LiAgCu (Imm2), in the AuAgCu lattice | PBEsol | density of electronic states g(E) within roughly 0.2 eV on either side of the Fermi level: 0.299 states/eV per atom | orientationally averaged unscreened plasma frequency: 7.149 eV | direction-averaged resistivity scaling figure of merit (ρ$_{0λ}$): 9.703 10⁻¹⁶ Ω m²
Ba$_2$Mg$_3$Ge (R$\bar{3}$m) | HISS | density of electronic states g(E) within roughly 0.2 eV on either side of the Fermi level: 0.511 states/eV per atom
α-Pt$_2$Si, +2.4% isotropic strain within the (100) plane | AM05 | density of electronic states g(E) within roughly 0.2 eV on either side of the Fermi level: 0.247 states/eV per atom | avg. Fermi velocity v$_F$: 10.87 10⁵ m/s | strain energy E$_s$: 12.54 meV per atom | ⟨σ$_∥$⟩ (tension positive): 4.857 GPa
Sc$_2$ZrGaC (P4/mmm), in the Sc$_2$TiGaC lattice | r2SCAN | density of electronic states g(E) within roughly 0.2 eV on either side of the Fermi level: 0.352 states/eV per atom
Ti$_3$VCN$_3$ (P4mm) | vdW-DF2 | density of electronic states g(E) within roughly 0.2 eV on either side of the Fermi level: 0.582 states/eV per atom
ZrHfS3Te (P3m1) | vdW-DF2 | density of electronic states g(E) within roughly 0.2 eV on either side of the Fermi level: 0.257 states/eV per atom
TaIrCu$_4$ (F$\bar{4}$3m) | LDA | density of electronic states g(E) within roughly 0.2 eV on either side of the Fermi level: 0.235 states/eV per atom
Y$_3$PdIn$_2$ (P$\bar{3}$m1) | r2SCAN+SOC | density of electronic states g(E) within roughly 0.2 eV on either side of the Fermi level: 0.633 states/eV per atom
Pd2Ni2GeSi (P4mm) | optB88-vdW | density of electronic states g(E) within roughly 0.2 eV on either side of the Fermi level: 0.158 states/eV per atom
SrLaGa4 (I-4m2), on the lattice of SrLaSi4 | HSE06 | density of electronic states g(E) within roughly 0.2 eV on either side of the Fermi level: 0.568 states/eV per atom
AgSc$_4$Zr (P4/mmm), in the MgSc$_4$Zr lattice | PBEsol | density of electronic states g(E) within roughly 0.2 eV on either side of the Fermi level: 1.539 states/eV per atom | orientationally averaged unscreened plasma frequency: 2.892 eV | basal-plane Drude plasma energy ħω_p: 3.234 eV | c-axis Drude plasma frequency: 2.041 eV | direction-averaged resistivity scaling figure of merit (ρ$_{0λ}$): 14.64 10⁻¹⁶ Ω m² | basal-plane ρλ: 12.08 10⁻¹⁶ Ω m²
MgAuZn$_2$ (I4/mmm), in the MgPdZn$_2$ lattice | WC+SOC | density of electronic states g(E) within roughly 0.2 eV on either side of the Fermi level: 0.326 states/eV per atom | avg. Fermi velocity v$_F$: 9.096 10⁵ m/s